DFT results

According to HSE06, Sc$_2$Ti$_2$MoAl$_3$ [F222] has a ΔH$_{mix}$ relative to Sc$_4$MoAl$_3$ (I4/mmm) and Ti$_4$MoAl$_3$ (I4/mmm) of 17.15 meV/atom.